BaMgPdAl (space group R3m), (11-20) surface, 11.2 Å film by r2SCAN+SOC -> surface energy σ 0.74 J/m2
Cs2LaAgI6 (space group P-3m1), (10-10) surface, 21.7 Å film by MACE-MPA-0 (machine-learned potential) -> surface energy σ 0.04 J/m2
MgAu₈Ga₂ (space group C2/m), (110) surface plane, d_slab = 7.7 Å by optB88-vdW (remark: doubtful: it includes the strain energy of another functional's geometry) -> surface energy σ 0.94 J/m2
InAl4P4As (space group R3m), (11-20) surface, 4.0 Å film by HSE06 -> surface energy σ 0.68 J/m2
BeCdSe₂ (space group Pmc2₁), (010) surface plane, d_slab = 13.9 Å by r2SCAN+D3(BJ) -> surface energy σ 0.59 J/m2
Ni₈SnAs₂ (space group P1̄), (001) surface plane, d_slab = 6.0 Å by HSE06 (remark: doubtful: it includes the strain energy of another functional's geometry) -> surface energy σ 1.64 J/m2
ScZrZn₂ (space group Fm3̄m), (110) surface plane, d_slab = 4.7 Å by PBEsol -> surface energy σ 1.51 J/m2
Cu₂HgSiS₃Se (space group Cm), (010) surface plane, d_slab = 3.9 Å by r2SCAN -> surface energy σ 0.43 J/m2
NaHS (space group R3m), (112̄0) surface plane, d_slab = 15.5 Å by r2SCAN+D4 -> surface energy σ 0.35 J/m2
In₂Te (space group C2/m), (110) surface plane, d_slab = 12.4 Å by MACE-MPA-0 (machine-learned potential) (remark: doubtful) -> surface energy σ 0.24 J/m2
BaYBi (space group I4/mmm), (100) surface plane, d_slab = 7.3 Å by r2SCAN -> surface energy σ 0.65 J/m2
ordered InAs₀.₂Sb₀.₈ (space group I4̄), (100) surface plane, d_slab = 15.2 Å by PBEsol -> surface energy σ 0.57 J/m2
ordered YTe₀.₅Se₀.₅ (space group P4mm), (110) surface plane, d_slab = 11.6 Å by PBEsol -> surface energy σ 0.47 J/m2
Ca2PN3 (space group Cmce), (001) surface, 11.2 Å film by HISS (remark: doubtful: it includes the strain energy of another functional's geometry) -> surface energy σ 1.27 J/m2
TiTaW (space group P3m1), (112̄0) surface plane, d_slab = 9.0 Å by vdW-DF (remark: doubtful: it includes the strain energy of another functional's geometry) -> surface energy σ 2.33 J/m2
Tl₂HgSe₂ (space group Pbam), (010) surface plane, d_slab = 5.7 Å by HSE06 -> surface energy σ 0.17 J/m2
NbW4 (space group C2/m), (100) surface, 19.4 Å film by r2SCAN -> surface energy σ 3.75 J/m2
CaAgGe₂ (space group P2₁/m), (010) surface plane, d_slab = 4.2 Å by LDA -> surface energy σ 1.00 J/m2
Ti₃NiS₆ (space group R3̄), (112̄0) surface plane, d_slab = 5.8 Å by PBEsol -> surface energy σ 0.76 J/m2
NbRh (space group P4/mmm), (101) surface plane, d_slab = 4.6 Å by PET-OMAD-S (machine-learned potential) (remark: doubtful: the cells may differ in a second way, such as a distortion that only some of them made, so their differences needn't come from the stated change) -> surface energy σ 2.10 J/m2
CoAg₂Al₂ (space group R3m), (112̄0) surface plane, d_slab = 5.6 Å by PBEsol -> surface energy σ 1.24 J/m2
ordered MoSi₁.₅Ge₀.₅ (space group Amm2), (010) surface plane, d_slab = 9.1 Å by r2SCAN -> surface energy σ 2.13 J/m2
Au₃Ag₂Zn₂ (space group C2/m), (001) surface plane, d_slab = 6.3 Å by HSE06 (remark: doubtful: it includes the strain energy of another functional's geometry) -> surface energy σ 1.19 J/m2
Al₂BP₂As (space group I4̄m2), (100) surface plane, d_slab = 5.5 Å by PBEsol+D3 (remark: doubtful: it includes the strain energy of another functional's geometry) -> surface energy σ 1.13 J/m2